formula	system	method	remark	ionisation energy (mean of both faces) [eV]	E_vac − E_CBM averaged over both faces [eV]	calculated band gap E_g (counting any surface states) [eV]
a free-standing (100) film of 6 cation layers cut from polar orthorhombic (Pca21) HfO2	polar axis c, with 1 × (O replaced by 2 F) on each face per 25 Å² cell	HSE06 on r2SCAN+rVV10 geometries	not checked against measurements; the k-mesh can miss a band edge	9.07	2.92	6.15
vacuum-separated Hf0.5Zr0.5O2 (112) slab containing 8 cation planes and constructed from the tetragonal structure (space group P42/nmc)	indexing cell: 3.6 × 3.6 × 5.2 Å, cation order: alternating Hf/Zr planes, adsorbates: none	one-shot HSE06 on r2SCAN+rVV10 orbitals and geometries	not checked against measurements; the film left that phase as it relaxed, and what it became depends on the search; the k-mesh can miss a band edge	6.59	1.37	5.22
a free-standing (112) film of 7 cation layers cut from tetragonal (P42/nmc) ZrO2	indexed on a 3.6 × 3.6 × 5.2 Å cell, bare	r2SCAN+rVV10	not checked against measurements; the k-mesh can miss a band edge	6.28	2.63	3.66